Calculated properties

With HSE06-D3(BJ)//r2SCAN+rVV10, we obtain for the reaction O-H* + Hf(NEtMe)4 → O-Hf(NEtMe)3* + HNEtMe (first ligand exchange) on α-cristobalite SiO$_{2}$(101) surface with a single-silanol density of 4.9 nm⁻² (in-plane supercell area 1.63 nm²) (remark: not checked against measurements) an adsorption energy before reaction (negative if bound) of -1.30 eV and a reaction energy (from the separated reactants to the separated products, at the best site found) of -2.07 eV.
With ωB97M-V//r2SCAN+rVV10, we obtain for the etch step (*Si)2(*SiH)GeH + H2O2(g) → (*Si)(*SiH)GeH(OH) + *Si(OH) (H2O2 breaking the Ge-Si back bond; Ge in place of the reacting Si atom) on Si(100)-(2×1):H with one H on each dimer atom (1.18 nm² slab cell) (remark: not checked against measurements) an adsorption energy before reaction (negative if bound) of -0.30 eV and a reaction energy (from the separated reactants to the product) of -3.49 eV.
Calculations on the reaction SiH4(g) → SiH3* + H* (dissociative adsorption) at the two atoms of one dimer (bare Si and bare Si) on clean Si(001)-2×1, with one Ge atom just under the site (2.36 nm² cell) with HSE06-D3(BJ)//r2SCAN+rVV10 (remark: not checked against measurements) yield an adsorption energy before reaction (negative if bound) of -0.51 eV and a reaction energy (from the separated reactants to the product) of -2.34 eV.